DFT results

According to LAK on r2SCAN geometries, a Ga atom (bonded to 4 O and 1 H; to 5 O without the defect; 1.75 Å from the defect) at an O vacancy holding one H (charge -1; as H on metal; the missing O was bonded to 3 Ga; nearest metals Ga at 1.7 Å, Ga at 1.8 Å, Ga at 2.2 Å, In at 3.2 Å and Ga at 3.4 Å) in indium gallium oxide (amorphous, 1 In per 5 Ga) (remark: such values missed their lab check; a learned potential made the glass; metals trap two of the electrons, and in HSE06 such forms are almost never as stable as charge +1) has a C_Q(⁷¹Ga) of 7.6 MHz. According to HSE06 on r2SCAN geometries, a Ga atom (bonded to 4 O at 1.88 to 1.94 Å) in amorphous Ga-Zn oxide (Ga:Zn = 2:1) (defect-free, quenched sample 3) (remark: such values missed their lab check; a learned potential made the glass) has a C_Q(⁷¹Ga) of 21.6 MHz. According to r²SCAN, a Ga atom (bonded to 4 O; 3.49 Å from the defect) at an O vacancy holding one H (charge +1; as H on metal; the missing O was bonded to 1 In, 1 Ga and 1 Zn; nearest metals Ga at 1.9 Å, In at 2.1 Å, Zn at 2.2 Å, Ga at 3.5 Å and Zn at 3.6 Å) in amorphous In-Ga-Zn oxide (In:Ga:Zn = 1:4:1) (remark: such values missed their lab check; a learned potential made the glass) has a C_Q(⁷¹Ga) of -14.7 MHz and a quadrupole asymmetry parameter η of 0.65. At the HSE06 on r2SCAN geometries level, a Ga atom (bonded to 4 O; 2.79 Å from the defect) at an O vacancy holding two H (charge +2; as one H on metal and a hydroxyl; the missing O was bonded to 3 Ga; nearest metals Ga at 1.8 Å, Ga at 2.3 Å, Ga at 2.7 Å, Ga at 3.0 Å and Ga at 3.0 Å) in indium gallium oxide (amorphous, 1 In per 2 Ga) (remark: such values missed their lab check; a learned potential made the glass) shows a C_Q(⁷¹Ga) of -20.5 MHz. At the LAK on r2SCAN geometries level, a Ga atom (bonded to 5 O; 3.35 Å from the defect) at an O vacancy holding one H (charge -1; as H on metal; the missing O was bonded to 3 Ga; nearest metals Ga at 1.8 Å, Ga at 1.8 Å, Ga at 2.5 Å, Ga at 3.4 Å and Ga at 3.7 Å) in gallium zinc oxide (amorphous, 5 Ga per 1 Zn) (remark: such values missed their lab check; a learned potential made the glass; metals trap two of the electrons) shows a C_Q(⁷¹Ga) of 20.4 MHz. According to LAK on r2SCAN geometries, a Ga atom (bonded to 5 O; 3.25 Å from the defect) at interstitial H (charge -1; as H on metal; nearest metals Ga at 1.6 Å, Ga at 2.5 Å, Ga at 3.0 Å, Ga at 3.2 Å and Ga at 3.3 Å) in glassy Ga2O3 (remark: such values missed their lab check; a learned potential made the glass; usually not the lowest form at this charge; includes a lasting rearrangement of the glass) has a C_Q(⁷¹Ga) of 14.6 MHz.